Cs2OsWO8 in I-42m, #121
functional: r²SCAN
magnetic moment per atom: 0.0 Bohr magnetons per atom

actinium bromide in P63/m, #176
functional: r2SCAN+rVV10
density ρ: 5.82 g/cm^3
ΔE vs. competing phases: -432 meV/atom
cohesive energy of the solid: 4.46 eV atom⁻¹
expt.: density = 5.85 g/cm³ (298 K)

L12 Fe3Ge
functional: PBE
ΔEf: -0.1 eV atom⁻¹

Tc3Rh2Si5 in R-3m
functional: the learned potential PET-MAD, at its own relaxed structure and not DFT's
volume V after geometry optimisation with a machine-learned force field: 12.69 Å3/atom
E_f (MLIP energies, MLIP-relaxed geometries): -0.560 eV atom⁻¹
ΔE_MLIP vs. competing phases (all phases MLIP-relaxed): 90 meV/atom